Simulation summary

Crystal	Symmetry	System	Functional	Remark	Formation energy E_f [eV]
CaPb2SnTe4	P2/m	neutral V_Te (next to 1 Ca, 3 Pb and 2 Sn), 32-atom supercell, referenced to the pure elements	PBEsol	-	2.2
WMo2S3Se3	P3m1	neutral S_Mo (next to 3 S and 3 Se), 36-atom supercell, referenced to the pure elements	LDA	doubtful: it includes the strain energy of another functional's geometry	5.6
YTi2Rh2	I4/mmm	neutral V_Ti, 25-atom supercell, referenced to the pure elements	GAM	doubtful: it includes the strain energy of another functional's geometry	1.9
Cs5F4Cl	C2/m	neutral H interstitial, 30-atom cell, from the pure elements	r²SCAN	doubtful: it includes the strain energy of another functional's geometry	3.6